{"formula": "MgPd₂Au₅", "sg": "Pbam, No. 55", "xc": "r2SCAN", "imaginary part of the interband dielectric function at 0.5 eV": 77, "imaginary part of the interband dielectric function at 0.75 eV": 65, "imaginary part of the interband dielectric function at 1 eV": 41, "imaginary part of the interband dielectric function at 1.25 eV": 28, "imaginary part of the interband dielectric function at 1.5 eV": 21, "imaginary part of the interband dielectric function at 2 eV": 13}
{"formula": "MgAg₂Ga₈", "sg": "C2/m, No. 12", "xc": "r2SCAN", "imaginary part of the interband dielectric function at 3 eV": 14, "imaginary part of the interband dielectric function at 5 eV": 3.3}
{"formula": "BaPdCu₂Ga₄", "sg": "R3̄m, No. 166", "xc": "r2SCAN", "imaginary part of the interband dielectric function at 3 eV": 11, "imaginary part of the interband dielectric function at 5 eV": 6.8}
{"formula": "CaY₃Ag₂", "sg": "Pmc2₁, No. 26", "xc": "r2SCAN", "imaginary part of the interband dielectric function at 0.5 eV": 62, "imaginary part of the interband dielectric function at 0.75 eV": 41, "imaginary part of the interband dielectric function at 1 eV": 27, "imaginary part of the interband dielectric function at 1.25 eV": 22, "imaginary part of the interband dielectric function at 1.5 eV": 20, "imaginary part of the interband dielectric function at 2 eV": 13}
{"formula": "Ti3PtC2", "sg": "P63/mmc", "xc": "r2SCAN", "imaginary part of the interband dielectric function at 0.5 eV": 59, "imaginary part of the interband dielectric function at 0.75 eV": 37, "imaginary part of the interband dielectric function at 1 eV": 29, "imaginary part of the interband dielectric function at 1.25 eV": 22, "imaginary part of the interband dielectric function at 1.5 eV": 22, "imaginary part of the interband dielectric function at 2 eV": 24}
{"formula": "BaCu₂Ga₅", "sg": "Immm, No. 71", "xc": "r2SCAN", "imaginary part of the interband dielectric function at 0.5 eV": 66, "imaginary part of the interband dielectric function at 0.75 eV": 52, "imaginary part of the interband dielectric function at 1 eV": 42, "imaginary part of the interband dielectric function at 1.25 eV": 36, "imaginary part of the interband dielectric function at 1.5 eV": 38, "imaginary part of the interband dielectric function at 2 eV": 29}
{"formula": "Sc₄Ge₂N", "sg": "I4/mmm, No. 139", "xc": "r2SCAN", "imaginary part of the interband dielectric function at 3 eV": 9.6, "imaginary part of the interband dielectric function at 5 eV": 8.5}
{"formula": "CuInSn₄", "sg": "C2/c, No. 15", "xc": "r2SCAN", "imaginary part of the interband dielectric function at 3 eV": 10, "imaginary part of the interband dielectric function at 5 eV": 2.9}
{"formula": "BaPt₂Zn₂", "sg": "I4/mmm, No. 139", "xc": "r2SCAN", "imaginary part of the interband dielectric function at 0.5 eV": 50, "imaginary part of the interband dielectric function at 0.75 eV": 29, "imaginary part of the interband dielectric function at 1 eV": 21, "imaginary part of the interband dielectric function at 1.25 eV": 20, "imaginary part of the interband dielectric function at 1.5 eV": 19, "imaginary part of the interband dielectric function at 2 eV": 13}
{"formula": "SrY2Ir9", "sg": "R-3m", "xc": "r2SCAN", "imaginary part of the interband dielectric function at 3 eV": 16, "imaginary part of the interband dielectric function at 5 eV": 7.2}
{"formula": "Zr₂RuPt₅", "sg": "Pbam, No. 55", "xc": "r2SCAN", "imaginary part of the interband dielectric function at 3 eV": 32, "imaginary part of the interband dielectric function at 5 eV": 11}
{"formula": "CaYPt₂Ga₂", "sg": "P3̄m1, No. 164", "xc": "r2SCAN", "imaginary part of the interband dielectric function at 0.5 eV": 67, "imaginary part of the interband dielectric function at 0.75 eV": 28, "imaginary part of the interband dielectric function at 1 eV": 24, "imaginary part of the interband dielectric function at 1.25 eV": 22, "imaginary part of the interband dielectric function at 1.5 eV": 14, "imaginary part of the interband dielectric function at 2 eV": 8.0}
{"formula": "ZrTi3", "sg": "Pmm2", "xc": "r2SCAN", "imaginary part of the interband dielectric function at 0.5 eV": 46, "imaginary part of the interband dielectric function at 0.75 eV": 53, "imaginary part of the interband dielectric function at 1 eV": 46, "imaginary part of the interband dielectric function at 1.25 eV": 41, "imaginary part of the interband dielectric function at 1.5 eV": 32, "imaginary part of the interband dielectric function at 2 eV": 32}
{"formula": "TiNi₂Ru", "sg": "P4/mmm, No. 123", "xc": "r2SCAN", "imaginary part of the interband dielectric function at 3 eV": 24, "imaginary part of the interband dielectric function at 5 eV": 8.8}
{"formula": "ScHf3Ir12", "sg": "P4/mmm", "xc": "r2SCAN", "imaginary part of the interband dielectric function at 3 eV": 23, "imaginary part of the interband dielectric function at 5 eV": 16}
{"formula": "Sr2Ag3Ga5", "sg": "P-4m2", "xc": "r2SCAN", "imaginary part of the interband dielectric function at 0.5 eV": 59, "imaginary part of the interband dielectric function at 0.75 eV": 34, "imaginary part of the interband dielectric function at 1 eV": 36, "imaginary part of the interband dielectric function at 1.25 eV": 22, "imaginary part of the interband dielectric function at 1.5 eV": 27, "imaginary part of the interband dielectric function at 2 eV": 16}
{"formula": "LiPaPt₆", "sg": "P4/mmm, No. 123", "xc": "r2SCAN", "imaginary part of the interband dielectric function at 0.5 eV": 45, "imaginary part of the interband dielectric function at 0.75 eV": 35, "imaginary part of the interband dielectric function at 1 eV": 21, "imaginary part of the interband dielectric function at 1.25 eV": 22, "imaginary part of the interband dielectric function at 1.5 eV": 31, "imaginary part of the interband dielectric function at 2 eV": 23}
{"formula": "TbZrSb", "sg": "I4/mmm, No. 139", "xc": "r2SCAN+rVV10", "imaginary part of the interband dielectric function at 3 eV": 12, "imaginary part of the interband dielectric function at 5 eV": 9.9}
{"formula": "WAl₅", "sg": "P6₃22, No. 182", "xc": "r2SCAN", "imaginary part of the interband dielectric function at 0.5 eV": 15, "imaginary part of the interband dielectric function at 0.75 eV": 13, "imaginary part of the interband dielectric function at 1 eV": 19, "imaginary part of the interband dielectric function at 1.25 eV": 19, "imaginary part of the interband dielectric function at 1.5 eV": 26, "imaginary part of the interband dielectric function at 2 eV": 29}
{"formula": "Rh₂VSn", "sg": "I4/mmm, No. 139", "xc": "r2SCAN", "imaginary part of the interband dielectric function at 0.5 eV": 105, "imaginary part of the interband dielectric function at 0.75 eV": 50, "imaginary part of the interband dielectric function at 1 eV": 31, "imaginary part of the interband dielectric function at 1.25 eV": 26, "imaginary part of the interband dielectric function at 1.5 eV": 28, "imaginary part of the interband dielectric function at 2 eV": 18}
{"formula": "Ti₃WC₄", "sg": "I4/mmm, No. 139", "xc": "r2SCAN", "imaginary part of the interband dielectric function at 0.5 eV": 50, "imaginary part of the interband dielectric function at 0.75 eV": 35, "imaginary part of the interband dielectric function at 1 eV": 13, "imaginary part of the interband dielectric function at 1.25 eV": 9.5, "imaginary part of the interband dielectric function at 1.5 eV": 8.7, "imaginary part of the interband dielectric function at 2 eV": 9.5}
{"formula": "VCoAl", "sg": "Cmcm, No. 63", "xc": "r2SCAN", "imaginary part of the interband dielectric function at 0.5 eV": 55, "imaginary part of the interband dielectric function at 0.75 eV": 47, "imaginary part of the interband dielectric function at 1 eV": 37, "imaginary part of the interband dielectric function at 1.25 eV": 39, "imaginary part of the interband dielectric function at 1.5 eV": 34, "imaginary part of the interband dielectric function at 2 eV": 22}
{"formula": "V₂Rh₉Zn", "sg": "P4/mmm, No. 123", "xc": "r2SCAN", "imaginary part of the interband dielectric function at 0.5 eV": 84, "imaginary part of the interband dielectric function at 0.75 eV": 79, "imaginary part of the interband dielectric function at 1 eV": 78, "imaginary part of the interband dielectric function at 1.25 eV": 78, "imaginary part of the interband dielectric function at 1.5 eV": 68, "imaginary part of the interband dielectric function at 2 eV": 55}
{"formula": "Y₃Ir₂Ge₄", "sg": "C2/m, No. 12", "xc": "r2SCAN", "imaginary part of the interband dielectric function at 3 eV": 15, "imaginary part of the interband dielectric function at 5 eV": 9.2}